Simulation summary

Formula, System, Theory, Remark, Result
amorphous oxide with a metal composition of In:Ga:Zn = 3:2:1, "O atom (neighbours Ga at 1.87 Å (which has 4 O), In at 2.08 Å (5 O), Zn at 2.08 Å (5 O), In at 2.20 Å (6 O)), defect-free, quenched sample 8", LAK ΔSCF on r2SCAN geometries, not checked against measurements; a learned potential made the glass, core-level O 1s binding-energy shift (relative to its element's mean in the defect-free film) 0.58 eV
amorphous In3GaZn2O8 with an amorphous Al2O3 overlayer, O atom (bonded to 1 H at 1.00 Å and 2 In at 2.13 to 2.23 Å; bonded to the added H; 2.2 Å into the amorphous In3GaZn2O8 from the interface) at C on O's site with added H (charge +5; 0.7 Å into the amorphous In3GaZn2O8 from the interface) in a stack, HSE06 ΔSCF, atoms' shifts narrowly missed their lab check; one small model of the interface; includes a wider rearrangement of the stack; an unsure alignment; atoms move off their sites, core-level O 1s binding-energy shift (relative to the mean line inside the amorphous In3GaZn2O8 without the defect) 1.11 eV
monoclinic HfO2(001) film on an amorphous SiO2 substrate, "O atom (bonded to 1 H at 1.03 Å, 1 Si at 1.63 Å and 1 Hf at 2.17 Å; bonded to the added H; 0.8 Å into the amorphous SiO2 from the interface) at interstitial H (charge +1; 0.6 Å into the amorphous SiO2 from the interface) in a stack", PBEsol ΔSCF on HSE06 geometries, atoms' shifts narrowly missed their lab check; one small model of the interface; includes this model's interface dipole, core-level O 1s binding-energy shift (relative to the mean line inside the monoclinic HfO2 without the defect) 2.41 eV; initial-state part of the O 1s shift (relative to the mean line inside the monoclinic HfO2 without the defect) 1.11 eV; final-state (screening) part of the O 1s shift (relative to the mean line inside the monoclinic HfO2 without the defect) 1.30 eV
SiO2/Si(001) structure after nitridation, O atom (bonded to 2 Si at 1.62 Å with an angle of 131°; 3.5 Å from the defect's centre; 2.0 Å into the amorphous SiO2 from the interface) at a Si dangling bond (backed by three Si) with added Cl (charge 0; 0.4 Å into the Si from the interface) in a stack, HSE06 ΔSCF, atoms' shifts narrowly missed their lab check; one small model of the interface, core-level O 1s binding-energy shift (relative to the mean line inside the amorphous SiO2 without the defect) -0.31 eV
amorphous In-Zn oxide (In:Zn = 1:5), "O atom (of a hydroxyl; neighbours Zn at 1.98 Å (which has 3 O), Zn at 2.01 Å (5 O), Zn at 2.08 Å (4 O); H at 0.996 Å; 1.0 Å from the defect) at interstitial H (charge -1; as a hydroxyl; nearest metals Zn at 2.4 Å, Zn at 2.4 Å, Zn at 2.4 Å, Zn at 2.6 Å and Zn at 2.7 Å)", LAK ΔSCF on r2SCAN geometries, "a learned potential made the glass; metals trap two of the electrons, and in HSE06 such forms are almost never as stable as charge +1; includes a lasting rearrangement of the glass; without the cell's charged background, about 0.2 eV higher per unit of positive charge", core-level O 1s binding-energy shift (relative to its element's mean in the defect-free film) 1.54 eV
amorphous oxide with a metal composition of In:Ga:Zn = 3:1:1, "random atom, defect-free", r2SCAN ΔSCF, not checked against measurements; a learned potential made the glass, "core-level O 1s binding-energy shift (relative to its element's mean in the defect-free film, mean over 64 sites) -0.01 eV; core-level O 1s binding-energy shift (relative to its element's mean in the defect-free film, lowest of 64 sites) -0.74 eV; core-level O 1s binding-energy shift (relative to its element's mean in the defect-free film, highest of 64 sites) 0.94 eV; scatter (1σ) of the core-level O 1s binding-energy shift (over 64 sites) 0.39 eV; core-level O 1s binding-energy shift (relative to its element's mean in the defect-free film, mean over the 15 sites where it's bonded to 2 In and 1 Ga) 0.00 eV; core-level O 1s binding-energy shift (relative to its element's mean in the defect-free film, mean over the 7 sites where it's bonded to 2 In, 1 Ga and 1 Zn) 0.20 eV"
amorphous In-Ga-Zn oxide (In:Ga:Zn = 5:1:3), "O atom (neighbours Zn at 1.93 Å (which has 3 O), Zn at 2.05 Å (5 O), Ga at 2.06 Å (5 O), In at 2.19 Å (5 O); 2.49 Å from the defect) at an O vacancy holding one H (charge +1; as H on metal; the missing O was bonded to 1 In, 1 Ga and 1 Zn; nearest metals Ga at 1.7 Å, Zn at 1.8 Å, In at 2.3 Å, Zn at 3.4 Å and In at 3.5 Å)", LAK ΔSCF on r2SCAN geometries, "not checked against measurements; a learned potential made the glass; without the cell's charged background, about 0.2 eV higher per unit of positive charge", core-level O 1s binding-energy shift (relative to its element's mean in the defect-free film) 0.11 eV
bare Cu(111), "O atom (bonded to H and P; one of 2 alike) of intact adsorbed BuPO3H2, coverage 0.67 per nm²", PBEsol ΔSCF on r2SCAN+rVV10 geometries, not checked against measurements, "core-level O 1s binding-energy shift (relative to O bonded to H and P in gaseous BuPO3H2, after adding the adsorbate-free surface's work function) -1.61 eV"